Computed values

According to DFT (r2SCAN), the (0 1 0) surface of Al5NP3As [Imm2] (5.7 Å thick layer) (remark: doubtful: the gap is so narrow that the bands may be crossed or inverted) has a calculated smallest direct gap of 0.445 eV.
At the DFT (r2SCAN) level, a neutral Hf vacancy (V_Hf) in HfRh2Ga [P4/mmm] (cell size N_atoms = 32) shows a D(E) averaged from about 0.4 eV below to about 0.4 eV above EF of 0.318 states/eV per atom.
According to DFT (r2SCAN), a Re substitutional on Mn (Re_Mn) (next to 6 Mn and 6 Ni) in Mn2Fe2Ni3 [R3m] (25% Re doping) has a lattice constant a of 2.610 Å, a c-axis length of 43.12 Å, a mean distance between the dopant and its 12 nearest neighbours of 2.603 Å and a per-atom volume change ΔV/V0 of 0.962 %.
According to DFT (r2SCAN), YMoO3 [Pnma] (remark: not the ground state) has a calculated bandgap of 0.62 eV.
At the PBEsol+DMFT level, a (001) film of Ni4Al (thickness ≈ 7 Å, Mo substituted for the outermost Al) shows a maximum long-time d-shell magnetic moment in the paramagnetic phase of 0.302 μB, a largest equal-time local magnetic moment of any d shell of 1.880 μB and a quasiparticle mass enhancement factor m*/mb of 1.616.
According to DFT (r2SCAN), the (1 1 0) surface of Hf3ZrCo2 [Pmc2_1] (7.6 Å thick layer) has a surface energy γ of 2.21 J m-2.
According to DFT (r2SCAN), a Ru substitutional on Zn (Ru_Zn) in stannite-type Cu2ZnSiTe4 (site fraction 1/5) has a calculated HOMO-LUMO gap of 0.000 eV.
According to optB86b-vdW, PdCu5Ag3 [Imm2] has a D(E) averaged from about 0.4 eV below to about 0.4 eV above EF of 0.284 states/eV per atom.
At the DFT (r2SCAN) level, Ti6GaN [R-3] shows an E_form of -0.68 eV per atom.
According to PET-MAD-S 1.6 (machine-learned potential), a Li substitutional on W (Li_W) in WAs2 [C2/m] (site fraction 1/12) has a ΔE_sub of -0.48 eV.
At the SOGGA level, the (010) surface of InGaSe3 [Cc] (6.0 Å film) shows a calculated bandgap of 1.46 eV.
At the PBEsol+DMFT level, La2FeGe4 [Amm2] shows a maximum long-time d-shell magnetic moment in the paramagnetic phase of 0.966 μB, a largest equal-time local magnetic moment of any d shell of 1.908 μB and a quasiparticle mass enhancement factor m*/mb of 1.675.
At the DFT (PBEsol) level, the (1 1 0) surface of MgSc3Ru2 [P4/mmm] (6.8 Å thick layer) shows a D(E) averaged from about 0.2 eV below to about 0.2 eV above EF of 0.920 states/eV per atom.
At the DFT (r2SCAN) level, Hf2Zr6SiCN4 [C2] shows a D(E) averaged from about 0.4 eV below to about 0.4 eV above EF of 0.496 states/eV per atom and an enthalpy of mixing ΔH_mix from the Imm2 end members HfZr3CN2 and HfZr3SiN2 of 0.104 meV atom⁻¹.
According to HSE12, the (1 0 0) surface of Pt6Ni5Al [C2/m] (12.9 Å thick layer) (remark: doubtful: it includes the strain energy of another functional's geometry) has a surface energy γ of 1.50 J m-2.
According to MACE-MPA-0 (machine-learned potential), YScGa6Al4N12 [C2] has a G_VRH of 75.30 GPa, a Hill-averaged Young's modulus of 195.3 GPa, a Γ-point frequency of the computational cell's topmost phonon branch of 697.1 cm^-1, an enthalpy of mixing ΔH_mix from the C222 end members YGa3Al2N6 and ScGa3Al2N6 of 1.588 meV atom⁻¹, an isotropic Poisson ratio (VRH) of 0.297 and a vL (polycrystal) of 7.390 km s⁻¹.
At the AM05 level, the (0 1 0) surface of Mg2La3Pt2AuIn [Amm2] (19.7 Å thick layer) shows a vacuum work function of 1.96 eV.
At the PBEsol+D3(BJ) level, HgZn3Te4 [Cm] (remark: doubtful: it includes the strain energy of another functional's geometry) shows an E_form of -0.09 eV per atom.
According to DFT (r2SCAN), the (1 1 0) surface of RhNi4Cu4 [I4/mmm] (10.7 Å thick layer) has a D(E) averaged from about 0.2 eV below to about 0.2 eV above EF of 0.972 states/eV per atom, a spin polarization ratio near the Fermi energy of -60.13 % and a largest single-site spin moment (m_max) of 0.857 μB.
At the hybrid DFT (HSE06) level, Ba2LaIrO6 [R-3] shows a D(E) averaged from about 0.4 eV below to about 0.4 eV above EF of 0.013 states/eV per atom and a largest single-site spin moment (m_max) of 1.088 μB.
According to hybrid DFT (HSE06), the (10-10) surface of phenacite-type Ge3N4 (13.9 Å thick layer) has a calculated smallest direct gap of 3.382 eV.
At the hybrid DFT (HSE06) level, the (11-20) surface of CrIr [P-6m2] (6.6 Å film) shows a calculated bandgap of 0.00 eV.
According to MVS, the (10-10) surface of ScAl2 [P6_3/mmc] (9.2 Å thick layer) has a D(E) averaged from about 0.2 eV below to about 0.2 eV above EF of 0.653 states/eV per atom.
According to DFT (r2SCAN), a (001) film of Mg5TiIr6 (~13 Å slab cut parallel to {110} of the cubic parent structure, with Zn occupying the outermost Mg sites) has a vacuum work function of 4.37 eV.
At the DFT (PBEsol) level, the (1 1 0) surface of Ag4SbSe4 [C2/m] (11.0 Å thick layer) shows a D(E) averaged from about 0.2 eV below to about 0.2 eV above EF of 0.314 states/eV per atom.
At the hybrid DFT (HSE06) level, a Sb substitutional on Ta (Sb_Ta) in TaNbSi3C5 [P3m1] (site fraction 1/4) shows a D(E) averaged from about 0.4 eV below to about 0.4 eV above EF of 0.187 states/eV per atom.
According to DFT (LDA), Hf5Ga [Cmmm] (remark: doubtful: it includes the strain energy of another functional's geometry) has an E_form of -0.14 eV per atom.
According to HISS, a Cd substitutional on Se (Cd_Se) (site 1 of 2) in β-SeO2 (site fraction 1/16) has a calculated largest energy gap near the Fermi level of 4.784 eV and a calculated HOMO-LUMO gap of 4.784 eV.
According to HSEsol, Sc4AsP2Se [P4/mmm] has a D(E) averaged from about 0.4 eV below to about 0.4 eV above EF of 0.178 states/eV per atom, a G_VRH of 72.56 GPa, a Hill-averaged Young's modulus of 177.0 GPa, an enthalpy of mixing ΔH_mix from the Pm-3m end members Sc4As3Se and Sc4P3Se of 6.093 meV atom⁻¹, an isotropic Poisson ratio (VRH) of 0.220 and a vL (polycrystal) of 6.817 km s⁻¹.
According to PBEsol+DMFT, the (1 0 0) surface of YMn2GeSi [I4mm] (5.8 Å thick layer) has a maximum long-time d-shell magnetic moment in the paramagnetic phase of 3.001 μB and a largest equal-time local magnetic moment of any d shell of 3.257 μB.
At the DFT (LDA) level, a Pb substitutional on Ti (Pb_Ti) (8-fold site) in hexagonal Ti5Si3 (site fraction 1/30) shows a D(E) averaged from about 0.4 eV below to about 0.4 eV above EF of 0.778 states/eV per atom.
At the DFT (LDA) level, the (1 0 0) surface of CaMgBi [I4/mmm] (4.5 Å thick layer) (remark: doubtful: it includes the strain energy of another functional's geometry) shows a surface energy γ of 0.85 J m-2.